DFT results

| Compound | Space group | Case | Functional | E_surf [J m-2] |
|---|---|---|---|---|
| V2GaC | P63/mmc | (20-21) surface | DFT-r2SCAN | 2.24 |